Simulation summary

Crystal & Symmetry & Method & Θ_D (elastic) [K] \\
\hline
monoclinic Cd2Zn4S3Se3 & Cm & Stillinger-Weber (force field) & 311.6 \\